the gas-phase reaction Ca(Me-amd)2 → Ca(Me-amd) + Me-amd, Me-amd: N,N'-dimethylacetamidinato; PBE0-D3(BJ); shortest Ca-N distance to the leaving ligand in the reactant: 2.320 Å; longest Ca-N distance to the leaving ligand in the reactant: 2.323 Å; total Wiberg-Mayer bond order to the leaving ligand: 0.38; Bader charge on the leaving ligand in the reactant: -0.80 e; electronic dissociation energy to unrelaxed fragments: 435 kJ/mol